Relaxed structures from a DFT study of V on Si's site at the threading edge (a-type) dislocation in SiC (P63mc)

They can include metastable forms and reference structures, such as a clean host or a free molecule. Learned potentials proposed many of the starting structures, and made any amorphous part.

The defect in the dipole's cell (C240Si239V, charge -2, net moment 1 μB), relaxed in r2SCAN:
480
Lattice="13.9724 -16.1839 0.0157 16.7774 16.1839 -0.0009 0 0 10.0766" pbc="T T T"
Si 19.753 -5.742 0.019
Si 22.87 -5.727 0.021
Si 3.003 -3.273 0.005
Si 8.902 -3.33 0.007
Si 11.854 -3.197 0.007
Si 18.04 -3.045 0.011
Si 24.546 -3.035 0.028
Si 9.949 -0.523 0.005
Si 16.033 -0.386 0.008
Si 26.484 -0.397 0.027
Si 29.587 -0.438 0.014
Si 4.05 2.108 0.009
Si 7.653 2.098 0.021
Si 12.032 10.415 -0.001
Si 16.802 13.046 0.001
Si 13.729 13.085 0.002
Si 21.296 -2.9 0.066
Si 4.803 -0.775 0.076
Si 7.109 -0.803 0.109
Si 19.178 -0.261 0.096
Si 23.312 -0.281 0.1
C 5.954 -3.475 1.848
C 22.628 2.541 1.848
C 19.743 2.582 1.828
C 14.847 -13.966 1.899
C 13.499 -11.273 1.897
C 16.629 -11.316 1.907
C 10.435 -11.24 1.888
C 9.002 -8.585 1.881
C 12.04 -8.601 1.891
C 15.116 -8.59 1.9
C 18.229 -8.575 1.907
C 21.331 -8.545 1.91
C 7.482 -6.008 1.875
C 10.503 -5.959 1.886
C 13.528 -5.904 1.895
C 16.613 -5.849 1.9
C 19.739 -5.754 1.916
C 22.884 -5.742 1.915
C 8.903 -3.363 1.883
C 3.018 -3.267 1.887
C 11.849 -3.223 1.895
C 14.88 -3.167 1.897
C 18.005 -3.065 1.904
C 24.581 -3.058 1.918
C 21.294 -2.96 1.933
C 7.29 -0.761 1.935
C 4.672 -0.686 1.925
C 1.834 -0.495 1.875
C 10.03 -0.544 1.884
C 12.968 -0.457 1.889
C 15.977 -0.396 1.892
C 26.532 -0.405 1.91
C 29.591 -0.443 1.9
C 19.01 -0.177 1.95
C 23.448 -0.234 1.943
C 4.109 2.095 1.895
C 7.51 2.057 1.903
C 10.782 2.215 1.892
C 13.888 2.297 1.881
C 25.511 2.335 1.883
C 28.52 2.256 1.892
C 16.867 2.39 1.857
C 5.821 4.812 1.892
C 8.98 4.885 1.9
C 12.106 4.975 1.89
C 15.162 5.035 1.878
C 24.205 5.048 1.875
C 18.159 5.108 1.868
C 21.184 5.142 1.871
C 10.467 7.676 1.894
C 13.561 7.701 1.886
C 16.609 7.719 1.879
C 19.648 7.693 1.875
C 22.723 7.652 1.875
C 21.196 10.215 1.873
C 18.172 10.33 1.881
C 12.044 10.396 1.891
C 15.132 10.379 1.885
C 16.811 13.031 1.887
C 13.751 13.066 1.892
Si 13.207 -14.86 2.527
Si 11.92 -12.16 2.523
Si 15.018 -12.184 2.522
Si 10.502 -9.487 2.522
Si 13.566 -9.493 2.524
Si 16.67 -9.496 2.525
Si 19.789 -9.508 2.525
Si 9.001 -6.857 2.521
Si 5.944 -6.821 2.52
Si 12.03 -6.835 2.523
Si 15.095 -6.784 2.525
Si 18.211 -6.719 2.528
Si 21.319 -6.671 2.531
Si 4.444 -4.253 2.514
Si 7.452 -4.295 2.514
Si 10.42 -4.209 2.521
Si 13.411 -4.116 2.523
Si 16.509 -4.032 2.525
Si 26.103 -3.987 2.538
Si 19.724 -3.852 2.533
Si 22.887 -3.857 2.545
Si 5.972 -1.776 2.51
Si 8.725 -1.617 2.52
Si 3.186 -1.506 2.532
Si 11.571 -1.436 2.519
Si 14.564 -1.374 2.517
Si 17.67 -1.264 2.522
Si 24.839 -1.265 2.545
Si 27.987 -1.339 2.533
Si 5.719 0.97 2.468
Si 9.294 1.18 2.503
Si 2.369 1.254 2.504
Si 12.451 1.319 2.511
Si 15.491 1.382 2.509
Si 26.92 1.361 2.525
Si 18.428 1.525 2.488
Si 23.94 1.465 2.514
Si 21.168 1.658 2.52
Si 4.212 3.913 2.499
Si 7.424 3.896 2.499
Si 10.598 4.019 2.508
Si 13.689 4.086 2.511
Si 16.709 4.149 2.504
Si 25.653 4.083 2.519
Si 22.666 4.231 2.518
Si 19.689 4.268 2.508
Si 8.928 6.727 2.515
Si 12.033 6.781 2.515
Si 15.1 6.808 2.514
Si 18.127 6.835 2.514
Si 21.18 6.843 2.518
Si 24.236 6.768 2.518
Si 19.66 9.412 2.518
Si 10.461 9.511 2.518
Si 13.575 9.491 2.517
Si 16.633 9.471 2.517
Si 18.26 12.078 2.52
Si 15.242 12.151 2.519
Si 17.056 14.805 2.516
V 21.293 -0.836 2.829
C 5.955 -1.864 4.327
C 21.122 1.644 4.333
C 13.26 -14.865 4.427
C 11.942 -12.167 4.42
C 15.036 -12.188 4.423
C 10.507 -9.498 4.414
C 13.572 -9.5 4.421
C 16.674 -9.498 4.428
C 19.79 -9.524 4.435
C 9.001 -6.87 4.405
C 5.942 -6.83 4.4
C 12.026 -6.848 4.415
C 15.087 -6.794 4.425
C 18.209 -6.724 4.436
C 21.321 -6.691 4.44
C 4.44 -4.28 4.386
C 7.453 -4.325 4.391
C 10.414 -4.237 4.404
C 13.387 -4.134 4.418
C 16.486 -4.046 4.43
C 26.153 -4.012 4.44
C 19.718 -3.845 4.449
C 8.751 -1.695 4.4
C 3.231 -1.528 4.407
C 11.527 -1.464 4.414
C 14.505 -1.399 4.414
C 28.059 -1.356 4.428
C 17.573 -1.292 4.41
C 24.982 -1.307 4.434
C 5.658 1.051 4.414
C 9.264 1.177 4.421
C 2.408 1.258 4.415
C 12.388 1.307 4.416
C 15.415 1.367 4.41
C 23.988 1.43 4.41
C 26.977 1.351 4.422
C 18.314 1.569 4.383
C 4.214 3.921 4.41
C 7.413 3.867 4.414
C 10.581 4.006 4.413
C 13.664 4.071 4.411
C 25.667 4.067 4.414
C 16.677 4.151 4.403
C 22.668 4.207 4.397
C 19.667 4.271 4.388
C 8.922 6.708 4.419
C 12.031 6.764 4.416
C 15.094 6.801 4.409
C 18.12 6.833 4.398
C 21.178 6.837 4.396
C 24.235 6.759 4.404
C 19.659 9.402 4.397
C 10.483 9.476 4.424
C 13.59 9.477 4.415
C 16.642 9.465 4.405
C 15.276 12.139 4.412
C 18.281 12.068 4.4
C 17.113 14.79 4.412
C 22.977 -3.965 4.458
C 21.986 -1.283 4.474
Si 14.872 -13.973 5.046
Si 10.438 -11.261 5.043
Si 13.507 -11.283 5.043
Si 16.634 -11.316 5.039
Si 8.997 -8.605 5.041
Si 12.039 -8.614 5.042
Si 15.116 -8.595 5.043
Si 18.233 -8.572 5.045
Si 21.331 -8.546 5.047
Si 7.477 -6.031 5.04
Si 10.496 -5.979 5.042
Si 13.519 -5.914 5.043
Si 16.609 -5.85 5.046
Si 19.755 -5.729 5.047
Si 5.95 -3.521 5.044
Si 8.894 -3.419 5.047
Si 3.042 -3.283 5.033
Si 11.823 -3.24 5.041
Si 14.855 -3.175 5.04
Si 17.996 -3.054 5.047
Si 4.787 -0.703 5
Si 12.91 -0.473 5.043
Si 15.922 -0.406 5.037
Si 26.589 -0.423 5.047
Si 23.502 -0.338 5.029
Si 18.895 -0.107 4.976
Si 7.504 2.018 5.037
Si 4.106 2.11 5.021
Si 10.759 2.208 5.036
Si 28.545 2.239 5.047
Si 13.852 2.277 5.037
Si 25.515 2.289 5.047
Si 16.816 2.386 5.04
Si 22.588 2.434 5.014
Si 19.732 2.524 5.011
Si 5.82 4.806 5.029
Si 8.972 4.867 5.026
Si 12.098 4.961 5.032
Si 15.15 5.024 5.032
Si 24.196 5.014 5.038
Si 18.153 5.091 5.03
Si 21.179 5.104 5.023
Si 22.717 7.632 5.037
Si 10.471 7.662 5.033
Si 13.563 7.692 5.034
Si 16.611 7.708 5.034
Si 19.648 7.676 5.033
Si 21.194 10.198 5.037
Si 18.182 10.32 5.034
Si 12.06 10.385 5.038
Si 15.146 10.371 5.036
Si 16.843 13.022 5.036
Si 13.788 13.059 5.036
Si 22.906 -5.767 5.052
Si 24.629 -3.072 5.054
Si 21.438 -2.945 5.064
Si 7.264 -1.015 5.094
Si 9.964 -0.562 5.061
Si 1.909 -0.505 5.056
Si 29.648 -0.454 5.054
C 14.865 -13.967 6.941
C 13.504 -11.27 6.933
C 16.627 -11.309 6.935
C 10.441 -11.243 6.929
C 9.006 -8.576 6.921
C 12.04 -8.594 6.929
C 15.116 -8.587 6.936
C 18.233 -8.58 6.944
C 21.333 -8.551 6.947
C 7.483 -5.997 6.915
C 10.494 -5.944 6.924
C 13.521 -5.897 6.933
C 16.612 -5.85 6.943
C 19.749 -5.748 6.949
C 5.951 -3.498 6.906
C 3.037 -3.279 6.903
C 8.869 -3.348 6.913
C 11.815 -3.217 6.925
C 14.861 -3.165 6.933
C 18.001 -3.072 6.946
C 5.13 -0.784 6.874
C 6.771 -0.808 6.887
C 2.034 -0.509 6.938
C 9.807 -0.548 6.939
C 12.873 -0.465 6.93
C 15.914 -0.413 6.925
C 26.602 -0.415 6.941
C 29.678 -0.449 6.942
C 18.946 -0.312 6.866
C 23.567 -0.328 6.927
C 4.107 2.113 6.924
C 7.588 2.089 6.934
C 10.799 2.228 6.932
C 28.543 2.25 6.936
C 13.879 2.292 6.928
C 25.525 2.307 6.933
C 16.869 2.357 6.924
C 22.632 2.545 6.885
C 19.747 2.572 6.884
C 5.831 4.795 6.931
C 8.996 4.899 6.922
C 12.112 4.983 6.924
C 15.166 5.031 6.921
C 18.16 5.115 6.908
C 24.208 5.059 6.916
C 21.182 5.172 6.893
C 10.47 7.68 6.93
C 13.566 7.705 6.926
C 16.612 7.726 6.917
C 19.646 7.709 6.909
C 22.723 7.671 6.912
C 21.194 10.223 6.911
C 18.178 10.338 6.914
C 12.049 10.399 6.933
C 15.141 10.386 6.924
C 16.842 13.034 6.92
C 13.773 13.069 6.927
C 22.878 -5.742 6.956
C 24.591 -3.06 6.957
C 21.307 -2.886 6.973
Si 4.575 -2.493 7.544
Si 20.121 0.883 7.538
Si 18.261 3.378 7.547
Si 21.197 3.47 7.539
Si 16.519 -13.111 7.568
Si 13.353 -13.049 7.567
Si 11.989 -10.368 7.563
Si 15.081 -10.389 7.564
Si 18.228 -10.43 7.566
Si 8.963 -10.314 7.562
Si 7.487 -7.714 7.56
Si 10.521 -7.702 7.562
Si 13.567 -7.688 7.563
Si 16.662 -7.668 7.565
Si 19.776 -7.608 7.568
Si 22.876 -7.583 7.574
Si 5.954 -5.184 7.561
Si 8.961 -5.095 7.565
Si 11.969 -5.002 7.561
Si 15.026 -4.962 7.563
Si 18.137 -4.882 7.566
Si 24.479 -4.857 7.576
Si 21.308 -4.77 7.583
Si 7.34 -2.545 7.567
Si 10.247 -2.329 7.562
Si 13.262 -2.255 7.559
Si 16.337 -2.197 7.561
Si 26.242 -2.185 7.575
Si 19.517 -2.059 7.558
Si 23.062 -2.067 7.591
Si 3.753 0.34 7.565
Si 8.091 0.337 7.584
Si 0.555 0.445 7.56
Si 11.24 0.452 7.566
Si 14.308 0.51 7.561
Si 25.155 0.54 7.582
Si 28.201 0.48 7.573
Si 17.326 0.58 7.554
Si 22.339 0.847 7.553
Si 5.84 2.927 7.567
Si 9.131 3.093 7.556
Si 12.287 3.191 7.557
Si 27.07 3.174 7.567
Si 15.33 3.251 7.559
Si 24.127 3.322 7.553
Si 7.39 5.777 7.553
Si 10.524 5.863 7.553
Si 13.618 5.917 7.554
Si 16.646 5.97 7.553
Si 19.661 5.988 7.552
Si 22.714 5.952 7.556
Si 21.187 8.508 7.556
Si 12.018 8.601 7.556
Si 15.096 8.614 7.555
Si 18.141 8.591 7.553
Si 19.724 11.158 7.554
Si 13.626 11.291 7.557
Si 16.698 11.264 7.555
Si 18.417 13.902 7.554
Si 15.371 13.962 7.555
C 8.957 -10.302 9.443
C 7.492 -7.694 9.44
C 5.959 -5.151 9.433
C 8.978 -5.076 9.448
C 4.519 -2.479 9.427
C 7.397 -2.504 9.434
C 3.566 0.368 9.433
C 8.284 0.374 9.44
C 11.344 0.475 9.448
C 17.454 0.605 9.446
C 20.409 0.888 9.429
C 22.039 0.864 9.439
C 15.367 3.274 9.44
C 24.103 3.336 9.423
C 18.296 3.392 9.412
C 21.204 3.53 9.404
C 13.629 5.931 9.449
C 16.656 5.981 9.438
C 19.663 6.013 9.431
C 22.721 5.978 9.433
C 21.193 8.525 9.437
C 15.093 8.623 9.448
C 18.137 8.603 9.441
C 19.711 11.166 9.444
C 16.682 11.275 9.449
C 18.369 13.914 9.446
C 14.434 -15.724 9.459
C 16.493 -13.102 9.471
C 13.322 -13.036 9.461
C 11.98 -10.355 9.455
C 15.073 -10.381 9.465
C 18.228 -10.436 9.472
C 10.524 -7.69 9.45
C 13.57 -7.677 9.46
C 16.666 -7.665 9.467
C 19.773 -7.609 9.474
C 22.875 -7.585 9.477
C 11.983 -4.985 9.457
C 15.041 -4.95 9.461
C 18.146 -4.876 9.47
C 24.465 -4.851 9.477
C 21.304 -4.782 9.482
C 10.296 -2.304 9.452
C 13.307 -2.238 9.457
C 16.38 -2.184 9.463
C 26.197 -2.179 9.475
C 19.564 -2.056 9.486
C 23.004 -2.074 9.502
C 14.392 0.531 9.451
C 28.126 0.494 9.464
C 25.033 0.563 9.47
C 5.845 2.883 9.465
C 9.161 3.107 9.463
C 12.323 3.209 9.454
C 27.041 3.193 9.451
C 7.39 5.772 9.46
C 10.533 5.872 9.458
C 12.016 8.609 9.455
C 13.61 11.298 9.453
C 15.326 13.97 9.451
Si 14.813 -13.962 10.085
Si 13.484 -11.263 10.083
Si 16.612 -11.304 10.086
Si 10.42 -11.235 10.081
Si 8.998 -8.57 10.08
Si 12.037 -8.587 10.081
Si 15.114 -8.578 10.082
Si 18.235 -8.573 10.085
Si 21.333 -8.539 10.089
Si 7.483 -5.977 10.08
Si 10.504 -5.937 10.081
Si 13.535 -5.883 10.081
Si 16.627 -5.834 10.083
Si 5.951 -3.436 10.063
Si 14.901 -3.143 10.082
Si 1.9 -0.497 10.068
Si 12.969 -0.445 10.08
Si 10.857 2.242 10.077
Si 13.944 2.306 10.072
Si 25.463 2.319 10.083
Si 28.487 2.257 10.085
Si 16.943 2.372 10.06
Si 22.575 2.54 10.071
Si 19.819 2.565 10.056
Si 5.832 4.795 10.069
Si 9.012 4.914 10.076
Si 12.133 4.997 10.073
Si 15.189 5.042 10.07
Si 18.186 5.113 10.069
Si 24.189 5.055 10.076
Si 21.187 5.186 10.079
Si 10.472 7.693 10.075
Si 13.567 7.716 10.073
Si 16.616 7.728 10.073
Si 19.65 7.719 10.075
Si 22.726 7.679 10.077
Si 21.198 10.242 10.076
Si 18.166 10.341 10.076
Si 15.126 10.395 10.075

The defect in the dipole's cell (C240Si239V, charge -2, net moment 1 μB), relaxed in r2SCAN:
480
Lattice="13.9724 -16.1839 0.0157 16.7774 16.1839 -0.0009 0 0 10.0766" pbc="T T T"
Si 19.753 -5.726 0.014
Si 3.009 -3.275 0.006
Si 8.906 -3.332 0.009
Si 11.859 -3.197 0.009
Si 14.908 -3.138 0.009
Si 18.045 -3.04 0.014
Si 24.566 -3.046 0.013
Si 21.304 -2.884 0.013
Si 9.954 -0.523 0.006
Si 26.495 -0.406 0.017
Si 23.34 -0.292 0.041
Si 4.05 2.111 0.009
Si 7.654 2.1 0.021
Si 21.183 5.178 0.01
Si 16.81 13.042 0
Si 13.742 13.078 -0.002
Si 4.807 -0.775 0.076
Si 7.114 -0.803 0.111
Si 19.159 -0.251 0.075
C 16.832 2.411 1.839
C 19.741 2.556 1.839
C 14.845 -13.966 1.9
C 10.425 -11.254 1.891
C 13.495 -11.276 1.899
C 16.629 -11.309 1.908
C 8.995 -8.6 1.886
C 12.036 -8.607 1.894
C 15.117 -8.587 1.902
C 18.235 -8.558 1.907
C 21.333 -8.531 1.909
C 7.483 -6.014 1.878
C 10.502 -5.966 1.889
C 13.53 -5.904 1.897
C 16.618 -5.841 1.902
C 19.762 -5.711 1.915
C 22.891 -5.73 1.908
C 5.958 -3.477 1.851
C 8.907 -3.366 1.885
C 3.023 -3.268 1.888
C 11.852 -3.225 1.897
C 14.887 -3.164 1.9
C 18.017 -3.054 1.906
C 24.616 -3.074 1.907
C 21.37 -2.866 1.909
C 7.293 -0.762 1.937
C 4.675 -0.685 1.926
C 1.837 -0.495 1.875
C 10.03 -0.545 1.885
C 12.964 -0.455 1.888
C 15.956 -0.383 1.885
C 26.541 -0.416 1.905
C 29.594 -0.446 1.899
C 23.477 -0.313 1.916
C 18.865 -0.125 1.902
C 4.108 2.098 1.895
C 7.507 2.059 1.903
C 10.777 2.217 1.891
C 28.514 2.249 1.894
C 13.877 2.302 1.876
C 25.493 2.304 1.886
C 22.58 2.466 1.874
C 5.82 4.82 1.893
C 8.977 4.891 1.899
C 12.101 4.979 1.887
C 15.155 5.041 1.875
C 24.186 5.017 1.882
C 18.159 5.1 1.871
C 21.181 5.124 1.879
C 22.722 7.642 1.879
C 10.466 7.682 1.891
C 13.562 7.701 1.884
C 16.612 7.715 1.88
C 19.652 7.686 1.879
C 21.2 10.211 1.875
C 18.178 10.327 1.883
C 12.055 10.39 1.888
C 15.139 10.376 1.885
C 16.819 13.029 1.887
C 13.765 13.061 1.888
Si 13.207 -14.862 2.528
Si 11.916 -12.164 2.526
Si 15.018 -12.182 2.524
Si 10.497 -9.496 2.526
Si 13.565 -9.493 2.527
Si 16.673 -9.486 2.526
Si 19.791 -9.499 2.526
Si 9 -6.866 2.524
Si 5.947 -6.829 2.523
Si 12.032 -6.837 2.526
Si 15.099 -6.78 2.528
Si 18.218 -6.695 2.53
Si 21.323 -6.658 2.532
Si 4.45 -4.256 2.516
Si 7.456 -4.299 2.516
Si 10.424 -4.213 2.523
Si 13.418 -4.113 2.527
Si 16.518 -4.022 2.535
Si 26.131 -4.003 2.534
Si 22.945 -3.881 2.543
Si 19.719 -3.805 2.547
Si 5.976 -1.776 2.511
Si 8.728 -1.62 2.521
Si 3.191 -1.507 2.533
Si 11.574 -1.436 2.522
Si 14.562 -1.368 2.526
Si 24.906 -1.299 2.543
Si 28.002 -1.347 2.533
Si 5.719 0.972 2.469
Si 9.294 1.18 2.504
Si 2.37 1.255 2.505
Si 12.448 1.32 2.511
Si 15.479 1.389 2.511
Si 23.927 1.446 2.533
Si 26.918 1.353 2.53
Si 18.368 1.57 2.504
Si 4.212 3.917 2.5
Si 7.423 3.899 2.499
Si 10.596 4.021 2.507
Si 13.685 4.088 2.509
Si 25.641 4.066 2.524
Si 16.696 4.154 2.507
Si 22.643 4.191 2.531
Si 19.683 4.254 2.523
Si 8.928 6.732 2.514
Si 24.227 6.748 2.524
Si 12.034 6.782 2.514
Si 15.1 6.806 2.513
Si 18.13 6.828 2.517
Si 21.18 6.83 2.525
Si 19.665 9.405 2.521
Si 10.472 9.51 2.517
Si 13.584 9.485 2.516
Si 16.64 9.465 2.518
Si 15.255 12.146 2.518
Si 18.268 12.074 2.521
Si 17.063 14.803 2.516
Si 17.627 -1.262 2.563
Si 21.753 -1.019 2.629
Si 21.105 1.59 2.595
C 5.96 -1.863 4.329
C 18.316 1.601 4.345
C 13.254 -14.866 4.427
C 11.938 -12.172 4.422
C 15.035 -12.187 4.424
C 10.505 -9.506 4.417
C 13.573 -9.501 4.423
C 16.678 -9.492 4.429
C 19.793 -9.516 4.435
C 9.002 -6.877 4.408
C 12.03 -6.851 4.418
C 5.946 -6.833 4.404
C 15.092 -6.791 4.428
C 18.218 -6.71 4.437
C 21.327 -6.677 4.439
C 4.445 -4.281 4.389
C 7.457 -4.328 4.393
C 10.42 -4.24 4.407
C 13.394 -4.131 4.421
C 16.496 -4.04 4.437
C 26.159 -4.01 4.436
C 8.759 -1.698 4.402
C 3.234 -1.527 4.408
C 11.537 -1.463 4.417
C 14.527 -1.385 4.42
C 28.047 -1.356 4.428
C 17.6 -1.274 4.408
C 24.937 -1.304 4.432
C 5.652 1.054 4.414
C 9.263 1.177 4.421
C 2.405 1.259 4.416
C 12.388 1.309 4.415
C 26.963 1.345 4.424
C 15.417 1.371 4.407
C 23.955 1.419 4.417
C 21.079 1.623 4.402
C 4.214 3.926 4.41
C 7.413 3.871 4.413
C 10.579 4.009 4.412
C 13.661 4.074 4.409
C 25.658 4.054 4.418
C 16.67 4.157 4.402
C 22.657 4.193 4.407
C 19.662 4.292 4.398
C 8.922 6.714 4.418
C 24.233 6.748 4.409
C 12.03 6.769 4.414
C 15.092 6.804 4.408
C 18.118 6.839 4.401
C 21.18 6.837 4.402
C 19.663 9.401 4.399
C 10.483 9.487 4.421
C 13.593 9.479 4.414
C 16.645 9.466 4.406
C 15.281 12.14 4.411
C 18.286 12.067 4.401
C 17.112 14.789 4.412
C 22.977 -3.935 4.451
C 19.731 -3.818 4.452
C 21.764 -1.169 4.458
V 19.475 -0.178 4.703
Si 14.871 -13.972 5.047
Si 10.432 -11.268 5.046
Si 13.506 -11.284 5.045
Si 16.635 -11.311 5.04
Si 8.995 -8.611 5.045
Si 12.039 -8.616 5.045
Si 15.118 -8.59 5.045
Si 18.237 -8.562 5.046
Si 21.333 -8.538 5.047
Si 7.48 -6.033 5.043
Si 10.499 -5.982 5.045
Si 13.523 -5.91 5.045
Si 16.614 -5.838 5.049
Si 19.761 -5.709 5.047
Si 5.955 -3.522 5.046
Si 8.9 -3.422 5.049
Si 3.047 -3.284 5.035
Si 11.83 -3.239 5.042
Si 14.865 -3.161 5.041
Si 4.793 -0.7 5.001
Si 12.93 -0.472 5.043
Si 15.997 -0.41 5.028
Si 26.57 -0.425 5.048
Si 23.421 -0.34 5.033
Si 7.506 2.018 5.038
Si 4.106 2.113 5.021
Si 10.762 2.207 5.035
Si 28.538 2.236 5.049
Si 13.862 2.274 5.034
Si 16.838 2.372 5.03
Si 22.548 2.429 5.036
Si 19.69 2.539 5.025
Si 5.821 4.81 5.029
Si 8.973 4.869 5.025
Si 12.098 4.961 5.03
Si 15.15 5.023 5.031
Si 24.184 5.003 5.044
Si 18.144 5.094 5.033
Si 21.171 5.105 5.033
Si 22.717 7.629 5.041
Si 10.472 7.666 5.032
Si 13.565 7.691 5.033
Si 16.611 7.708 5.034
Si 19.649 7.674 5.036
Si 21.198 10.195 5.04
Si 18.187 10.318 5.035
Si 12.066 10.385 5.036
Si 15.15 10.37 5.036
Si 16.849 13.02 5.036
Si 13.794 13.057 5.036
Si 22.907 -5.751 5.052
Si 24.636 -3.073 5.054
Si 17.993 -2.999 5.056
Si 21.422 -2.903 5.064
Si 7.274 -1.021 5.098
Si 9.973 -0.563 5.062
Si 1.911 -0.504 5.056
Si 29.646 -0.455 5.054
Si 25.495 2.279 5.051
C 14.863 -13.967 6.941
C 10.436 -11.251 6.932
C 13.501 -11.272 6.935
C 16.627 -11.306 6.936
C 9.004 -8.582 6.925
C 12.039 -8.598 6.932
C 15.116 -8.586 6.938
C 18.236 -8.572 6.945
C 21.334 -8.543 6.946
C 7.486 -6 6.918
C 10.496 -5.948 6.927
C 13.523 -5.898 6.935
C 16.615 -5.848 6.946
C 19.755 -5.735 6.949
C 5.955 -3.5 6.908
C 8.873 -3.35 6.915
C 3.041 -3.28 6.905
C 11.819 -3.218 6.928
C 14.865 -3.164 6.935
C 5.133 -0.784 6.875
C 6.775 -0.808 6.889
C 2.034 -0.509 6.939
C 9.811 -0.548 6.94
C 12.879 -0.464 6.931
C 29.676 -0.451 6.942
C 15.924 -0.415 6.92
C 26.595 -0.42 6.939
C 18.966 -0.343 6.882
C 23.544 -0.339 6.919
C 4.106 2.115 6.925
C 7.588 2.091 6.935
C 10.799 2.23 6.931
C 28.537 2.245 6.937
C 13.879 2.292 6.923
C 25.513 2.298 6.936
C 16.872 2.35 6.918
C 22.625 2.538 6.901
C 19.74 2.574 6.899
C 5.831 4.8 6.931
C 8.996 4.903 6.921
C 12.111 4.985 6.922
C 15.165 5.031 6.919
C 24.204 5.05 6.923
C 18.157 5.115 6.913
C 21.181 5.168 6.903
C 10.471 7.685 6.928
C 13.567 7.705 6.924
C 16.613 7.725 6.918
C 19.647 7.706 6.913
C 22.724 7.667 6.917
C 21.197 10.221 6.913
C 18.183 10.336 6.916
C 12.055 10.398 6.931
C 15.146 10.385 6.924
C 16.847 13.033 6.92
C 13.779 13.067 6.926
C 22.883 -5.734 6.954
C 18.003 -3.072 6.954
C 24.601 -3.063 6.953
C 21.324 -2.879 6.969
Si 4.58 -2.494 7.546
Si 17.375 0.548 7.513
Si 20.104 0.863 7.527
Si 15.336 3.243 7.548
Si 13.35 -13.051 7.568
Si 16.52 -13.109 7.568
Si 11.985 -10.371 7.566
Si 15.08 -10.388 7.565
Si 18.229 -10.424 7.566
Si 8.957 -10.32 7.566
Si 7.487 -7.718 7.564
Si 10.52 -7.705 7.565
Si 13.567 -7.687 7.565
Si 16.662 -7.663 7.566
Si 19.778 -7.597 7.567
Si 22.878 -7.579 7.57
Si 5.957 -5.185 7.564
Si 8.964 -5.097 7.568
Si 11.971 -5.002 7.563
Si 15.028 -4.957 7.564
Si 18.136 -4.871 7.565
Si 24.487 -4.86 7.57
Si 21.313 -4.754 7.574
Si 7.345 -2.546 7.569
Si 10.253 -2.329 7.564
Si 13.268 -2.253 7.559
Si 16.345 -2.189 7.559
Si 26.249 -2.192 7.569
Si 23.065 -2.078 7.575
Si 19.501 -2.023 7.559
Si 3.756 0.341 7.565
Si 8.095 0.337 7.584
Si 0.556 0.445 7.559
Si 11.248 0.451 7.565
Si 14.325 0.508 7.553
Si 25.141 0.53 7.567
Si 28.199 0.476 7.57
Si 22.314 0.84 7.557
Si 5.842 2.93 7.567
Si 9.133 3.094 7.555
Si 12.291 3.19 7.553
Si 27.062 3.167 7.568
Si 24.115 3.314 7.564
Si 18.254 3.371 7.552
Si 21.184 3.464 7.551
Si 7.391 5.781 7.552
Si 10.525 5.864 7.551
Si 13.62 5.914 7.552
Si 22.709 5.947 7.563
Si 16.645 5.967 7.554
Si 19.657 5.983 7.557
Si 21.188 8.505 7.559
Si 12.022 8.599 7.554
Si 15.099 8.611 7.555
Si 18.143 8.588 7.555
Si 19.728 11.156 7.556
Si 13.633 11.287 7.555
Si 16.703 11.261 7.555
Si 18.423 13.901 7.555
Si 15.377 13.959 7.554
C 8.949 -10.312 9.449
C 7.491 -7.699 9.444
C 5.961 -5.152 9.436
C 4.523 -2.479 9.429
C 7.4 -2.505 9.436
C 3.568 0.369 9.434
C 8.286 0.376 9.441
C 11.346 0.476 9.448
C 14.393 0.533 9.446
C 17.454 0.606 9.431
C 22.04 0.847 9.448
C 20.415 0.887 9.442
C 15.363 3.276 9.43
C 24.091 3.32 9.438
C 18.297 3.389 9.419
C 21.203 3.522 9.416
C 13.628 5.931 9.446
C 16.656 5.979 9.439
C 19.663 6.009 9.436
C 22.718 5.972 9.44
C 21.194 8.522 9.441
C 15.097 8.621 9.447
C 18.14 8.6 9.443
C 19.715 11.165 9.446
C 16.688 11.273 9.449
C 18.374 13.913 9.446
C 15.334 13.967 9.45
C 14.435 -15.726 9.46
C 16.491 -13.1 9.472
C 13.318 -13.039 9.463
C 11.974 -10.361 9.459
C 15.07 -10.381 9.467
C 18.228 -10.429 9.473
C 10.521 -7.696 9.454
C 13.568 -7.679 9.462
C 16.665 -7.662 9.469
C 19.776 -7.596 9.475
C 22.877 -7.576 9.475
C 8.98 -5.079 9.451
C 11.984 -4.987 9.459
C 15.042 -4.949 9.464
C 18.148 -4.872 9.47
C 24.476 -4.855 9.471
C 21.312 -4.765 9.483
C 10.299 -2.305 9.453
C 13.311 -2.238 9.458
C 16.388 -2.182 9.465
C 26.209 -2.186 9.47
C 19.577 -2.06 9.498
C 23.025 -2.082 9.481
C 25.032 0.548 9.465
C 28.126 0.487 9.463
C 5.843 2.888 9.465
C 9.159 3.111 9.463
C 12.321 3.212 9.451
C 27.033 3.183 9.454
C 7.389 5.78 9.459
C 10.531 5.877 9.456
C 12.019 8.608 9.453
C 13.617 11.295 9.451
Si 16.936 2.369 10.049
Si 14.813 -13.962 10.086
Si 13.481 -11.264 10.085
Si 16.612 -11.3 10.086
Si 10.414 -11.242 10.084
Si 8.995 -8.578 10.083
Si 12.034 -8.59 10.084
Si 15.113 -8.576 10.084
Si 18.235 -8.563 10.085
Si 21.333 -8.531 10.087
Si 7.485 -5.98 10.082
Si 10.505 -5.94 10.083
Si 13.537 -5.882 10.083
Si 16.628 -5.828 10.084
Si 22.876 -5.722 10.087
Si 5.955 -3.437 10.065
Si 1.904 -0.498 10.069
Si 12.974 -0.443 10.08
Si 16.037 -0.379 10.081
Si 29.592 -0.442 10.089
Si 10.858 2.243 10.076
Si 13.944 2.306 10.067
Si 25.455 2.309 10.083
Si 28.484 2.253 10.085
Si 22.558 2.521 10.085
Si 19.818 2.555 10.066
Si 5.831 4.801 10.069
Si 9.012 4.917 10.075
Si 12.133 4.997 10.071
Si 15.188 5.039 10.066
Si 24.18 5.043 10.083
Si 18.185 5.107 10.073
Si 10.474 7.695 10.071
Si 13.571 7.713 10.071
Si 16.619 7.723 10.074
Si 19.652 7.714 10.079
Si 22.726 7.673 10.081
Si 21.201 10.238 10.079
Si 18.172 10.337 10.077
Si 12.042 10.409 10.072
Si 15.134 10.39 10.074
